Simulation summary

We ran HSE06 on r2SCAN geometries on an O atom (bonded to 4 Zn; 2.74 Å from the defect) at interstitial H (charge -1; as H on metal; nearest metals Zn at 1.6 Å, Zn at 1.7 Å, Zn at 3.0 Å, Ga at 3.1 Å and Zn at 3.2 Å) in amorphous InGaZnO4 (remark: such values missed their lab check; a learned potential made the glass; usually not the lowest form at this charge) and found that its ¹⁷O C_Q is -2.03 MHz.